{"compound": "RbBiClF3", "space_group": "C2/m, no. 12", "method": "DFT (r2SCAN)", "nearest neighbours (Bi–F) [Å]": 2.11, "nearest neighbours (Rb–F) [Å]": 2.78, "nearest neighbours (Bi–Cl) [Å]": 2.89}